DFT results

compound & symmetry & case & theory & remark & result \\
\hline
VMo & #59 & - & r2SCAN-L & - & density of states within about 0.4 eV of the Fermi energy 0.878 states/eV per atom \\
Mg2La3Pt2AuIn & Amm2 & - & HSE & - & density of states within about 0.4 eV of the Fermi energy 0.576 states/eV per atom \\
Mg6Ag2Ga & #164 & - & LDA & doubtful & density of states within about 0.4 eV of the Fermi energy 0.270 states/eV per atom \\
LaSnSe & #129 & - & HSE & - & density of states within about 0.4 eV of the Fermi energy 0.353 states/eV per atom \\
Ti3Ta2Al2C3 & #166 & - & HSE & - & density of states within about 0.4 eV of the Fermi energy 0.247 states/eV per atom \\
YNiP2 & I-4m2 & - & r2SCAN+SOC & - & density of states within about 0.4 eV of the Fermi energy 0.321 states/eV per atom \\
RhCo3Ni2Al6 & #12 & - & HSE & - & density of states within about 0.4 eV of the Fermi energy 0.206 states/eV per atom; spin polarization ratio near the Fermi energy 22.80 %; highest spin moment of any atom 1.381 μB \\
La3Zn2 & #139 & Gd_{La} defect (13-fold site), substitution level 1/15 & HSE & - & density of states within about 0.4 eV of the Fermi energy 0.736 states/eV per atom; spin polarization ratio near the Fermi energy 3.39 %; net magnetic moment of the simulation cell (spin only) 7.218 μB; highest spin moment of any atom 7.463 μB \\
BaAg6P2 & #123 & - & r²SCAN & - & density of states within about 0.4 eV of the Fermi energy 0.239 states/eV per atom \\
half-Heusler MgNiSb & #216 & In_{Mg} defect, substitution level 1/8 & optB88-vdW & - & density of states within about 0.4 eV of the Fermi energy 0.459 states/eV per atom \\
Ti8Al2C3N3 & #164 & Ga_{Al} defect, dopant: Ga, 12.5% & LDA & - & density of states within about 0.4 eV of the Fermi energy 0.330 states/eV per atom \\
Ta2CrC3 & P-3m1 & - & GGA-PBEsol & - & density of states within about 0.4 eV of the Fermi energy 0.478 states/eV per atom; spin polarization ratio near the Fermi energy 25.93 %; highest spin moment of any atom 1.580 μB \\
Ni3C & R-3c & Zn substituting for Ni, 1 in 24 & GGA-PBEsol & - & density of states within about 0.4 eV of the Fermi energy 0.584 states/eV per atom \\
La2PdAs2 & #194 & - & optB88-vdW & - & density of states within about 0.4 eV of the Fermi energy 0.252 states/eV per atom \\
MgRhCuSn & #216 & In_{Sn} defect, dopant: In, 25% & HSE & doubtful & density of states within about 0.4 eV of the Fermi energy 0.283 states/eV per atom \\
Ba2Pt3AgSn4 & P-4m2 & neutral Sn-on-Pt antisite (5-fold site), 30-atom cell & r2SCAN+SOC & - & density of states within about 0.4 eV of the Fermi energy 0.469 states/eV per atom \\
SrPtZn & P4/nmm & neutral Sr vacancy, 24-atom cell & r²SCAN & - & density of states within about 0.4 eV of the Fermi energy 0.320 states/eV per atom \\
CaMg4Ag2 & P42/mnm & neutral Ca vacancy, 28-atom cell & GGA-PBEsol & - & density of states within about 0.4 eV of the Fermi energy 0.413 states/eV per atom \\
Ti2Ag & #139 & Pt_{Ti} defect, substitution level 1/18 & GGA-PBEsol & - & density of states within about 0.4 eV of the Fermi energy 0.878 states/eV per atom \\
Y3PdIn2Al3 & P31m & neutral B interstitial, 27-atom cell & HSE & - & density of states within about 0.4 eV of the Fermi energy 0.282 states/eV per atom \\
Ca4Zn3In & #139 & neutral V_{Ca} defect, 32-atom supercell & HISS & doubtful & density of states within about 0.4 eV of the Fermi energy 0.492 states/eV per atom \\
SrAg2GaSn & I4mm & - & BEEF-vdW & - & density of states within about 0.4 eV of the Fermi energy 0.439 states/eV per atom \\
In5BN3P3 & #156 & Mg_{In} defect (site 4 of 5), dopant: Mg, 5% & r²SCAN & - & density of states within about 0.4 eV of the Fermi energy 0.072 states/eV per atom \\
Ca4Ag2InGa & R-3m & - & optB88-vdW & - & density of states within about 0.4 eV of the Fermi energy 0.648 states/eV per atom \\